Computed values

When Rb₃Se₂S [P6̄2m] is calculated with Boltzmann equation in the hybrid HSE06, the mean relative phonon linewidth at room temperature (BTE, HSE06) is 7.20 %. When spinel CoCr2O4 [Fd-3m] (temperature: 300) is calculated with Boltzmann equation in the hybrid HSE06, the mean relative phonon linewidth at room temperature (BTE, HSE06) is 0.45 % and the off-diagonal share of the lattice thermal conductivity at room temperature in an HSE06 BTE calculation is 1.12 %. When TiV₂O₄ [Imma] (temperature: 300, grain: 50) is calculated with Boltzmann equation in the hybrid HSE06, the mean relative phonon linewidth at room temperature (BTE, HSE06) is 2.21 % and the off-diagonal share of the lattice thermal conductivity at room temperature in an HSE06 BTE calculation is 3.85 %. When chromium(II) orthosilicate [Fddd] (temperature: 300) is calculated with Boltzmann equation in the hybrid HSE06, the mean relative phonon linewidth at room temperature (BTE, HSE06) is 1.35 %. We ran Boltzmann equation in the hybrid HSE06 on AgMoO₂(AsO₄) [P2₁2₁2₁] and found that its mean relative phonon linewidth at room temperature (BTE, HSE06) is 9.09 %. When MgMnTe₂ [I4̄2d] (temperature: 300) is calculated with Boltzmann equation in the hybrid HSE06, the mean relative phonon linewidth at room temperature (BTE, HSE06) is 0.99 % and the off-diagonal share of the lattice thermal conductivity at room temperature in an HSE06 BTE calculation is 1.72 %. We ran Boltzmann equation in the hybrid HSE06 on FeCrWO6 [P42nm] (temperature: 300) and found that its mean relative phonon linewidth at room temperature (BTE, HSE06) is 2.42 % and its off-diagonal share of the lattice thermal conductivity at room temperature in an HSE06 BTE calculation is 6.71 %. We ran Boltzmann equation in the hybrid HSE06 on Ca6OS5 [C2/m] and found that its mean relative phonon linewidth at room temperature (BTE, HSE06) is 20.35 %. When Na₈BeAl₄Si₇O₂₄Cl₂ [P4̄] is calculated with Boltzmann equation in the hybrid HSE06, the mean relative phonon linewidth at room temperature (BTE, HSE06) is 22.49 %. We ran Boltzmann equation in the hybrid HSE06+D3 on Gd₂SnI₂ [P3̄m1] (temperature: 300) and found that its mean relative phonon linewidth at room temperature (BTE, HSE06) is 0.77 % and its off-diagonal share of the lattice thermal conductivity at room temperature in an HSE06 BTE calculation is 1.35 %. When MnGa2S4 [I-4] (temperature: 300) is calculated with Boltzmann equation in the hybrid HSE06, the mean relative phonon linewidth at room temperature (BTE, HSE06) is 0.95 % and the off-diagonal share of the lattice thermal conductivity at room temperature in an HSE06 BTE calculation is 0.58 %. When chromium niobate [C2/m] (temperature: 300) is calculated with Boltzmann equation in the hybrid HSE06, the mean relative phonon linewidth at room temperature (BTE, HSE06) is 1.06 % and the off-diagonal share of the lattice thermal conductivity at room temperature in an HSE06 BTE calculation is 1.97 %. We ran Boltzmann equation in the hybrid HSE06 on Ra₅Nb₄O₁₅ [P3̄m1] (temperature: 300) and found that its mean relative phonon linewidth at room temperature (BTE, HSE06) is 17.04 %.